Calculations on P replacing S (PS) (site 1 of 5) in a sheet of TiSn4S5Se5 (1 in 10) with r2SCAN meta-GGA (remark: doubtful) yield a cell spin magnetic moment of 0.333 μ_B and a maximum site-projected spin moment of 0.081 μ_B.